We ran r2SCAN on tetragonal Al₃ZnPd₃Co₂ in I4mm and found that its E_form is -0.59 eV/atom.

When monoclinic CoBTe₃ in C2/m is calculated with r²SCAN+rVV10, the E_form is -0.04 eV/atom.